First-principles data

- HgAg₂SiSe₄ in I4̄2m, #121: r2SCAN+rVV10 zz component of the Hg electric-field-gradient tensor in its principal axis system 16.5 ×10²¹ V/m², EFG asymmetry parameter η at the Hg site 0.00, absolute value of eQV_zz/h at the mercury nucleus 155 MHz, highest Hg NQR frequency 77.4 MHz
- MnCuFrF₆ in P1̄, #2: r2SCAN+U zz component of the Fr electric-field-gradient tensor in its principal axis system 4.36 ×10²¹ V/m², EFG asymmetry parameter η at the Fr site 0.53
- Ta5AuS in F-43m: DFT (r2SCAN) zz component of the Au electric-field-gradient tensor in its principal axis system 23.9 ×10²¹ V/m², EFG asymmetry parameter η at the Au site 0.00, absolute value of eQV_zz/h at the gold nucleus 316 MHz, highest Au NQR frequency 158 MHz
- La4AuSn8 in Pmm2: DFT (r2SCAN) zz component of the Au electric-field-gradient tensor in its principal axis system 2.30 ×10²¹ V/m², EFG asymmetry parameter η at the Au site 0.03, absolute value of eQV_zz/h at the gold nucleus 30.4 MHz, highest Au NQR frequency 15.2 MHz
- Au₄Zr in I4/m, #87: DFT (r2SCAN) zz component of the Au electric-field-gradient tensor in its principal axis system -5.38 ×10²¹ V/m², EFG asymmetry parameter η at the Au site 0.03
- Y2Pt2Si in C2/c: DFT (r2SCAN) zz component of the Pt electric-field-gradient tensor in its principal axis system 30.3 ×10²¹ V/m², EFG asymmetry parameter η at the Pt site 0.35
- BaAuH2 in P21/c: DFT (r2SCAN) zz component of the Au electric-field-gradient tensor in its principal axis system -83.8 ×10²¹ V/m², EFG asymmetry parameter η at the Au site 0.17
- PtPd₂Ti in P4/mmm, #123: DFT (r2SCAN) zz component of the Pt electric-field-gradient tensor in its principal axis system -14.5 ×10²¹ V/m², EFG asymmetry parameter η at the Pt site 0.00